Calculated properties

DLPNO-CCSD(T)/CBS//B3LYP-D4 plus ωB97M-V/SMD solvation predicts that the breaking of the Si–N bond by two molecules of aqueous HF in a Si(NH<sub>2</sub>)<sub>2</sub>(OH)-NH<sub>2</sub> cluster representing silicon nitride (3 extra explicit H2O, [preassociated etchant] = 1 M, associative alternative to the lowest-energy path found) (remark: this method missed its lab check; ωB97M-V's Si-N barriers are far below those from measured etch rates) has a ΔG‡(25 °C, largest rise from reactants or any earlier minimum) of 52.6 kJ mol⁻¹. HSE06 on r²SCAN geometries predicts that an O atom (bonded to 2 In, 1 Ga and 1 Zn; 3.94 Å from the defect) at an O vacancy with one H 2.2 Å away (charge -1; as H on metal; the missing O was bonded to 4 In; the metals nearest to the vacant site are In at 1.8 Å, In at 2.0 Å, In at 2.4 Å, In at 2.6 Å and In at 3.7 Å) in non-crystalline In–Ga–Zn oxide with [In]:[Ga]:[Zn] = 3:1:1 (remark: such values missed their lab check; a learned potential made the glass; it may ionize in a larger cell; metals trap two of the electrons, and in HSE06 such forms are almost never as stable as charge +1) has an oxygen-17 quadrupolar coupling C_Q of -2.74 MHz. transition-state theory on HSE06-D3(BJ)//r²SCAN+rVV10 predicts that the etch step (*Ge)3GeBr + HF(g) → (*Ge)2GeBrF + *GeH (HF breaking the Ge-Ge back bond) on Ge(111):Br (1 Br per top Ge) (1.25 nm² slab model) (remark: r2SCAN+rVV10 missed its lab check on barriers; a higher saddle may lie on the way; other bonds change too) has a log10(r/s⁻¹) for barrier crossing per vacant site from the gas at 1 Torr and 25 °C of -42.9, a log10(r/s⁻¹) for barrier crossing per vacant site from the gas at 1 Torr and 250 °C of -23.1, a log10(r/s⁻¹) for barrier crossing per vacant site from the gas at 1 Torr and 600 °C of -12.4, a log10 k (k in s⁻¹, reaction from the adsorbed state, 25 °C) of -37.0 and a log10 k (k in s⁻¹, reaction from the adsorbed state, 250 °C) of -16.2. r²SCAN-D4//ωB97X-D3(BJ) predicts that the gas-phase protolysis TiI4 + CH3CH2OH → Ti(CH3CH2O)I3 + HI (remark: the same calculation in ωB97M-V missed its lab check on transition metals' reaction enthalpies) has a 298 K reaction enthalpy of -32.5 kJ mol⁻¹.